- AlGaTe2 (Cm), +3% biaxial strain in the (001) plane, other dimensions held: TM (remark: doubtful) mean electron mass 0.14 m_e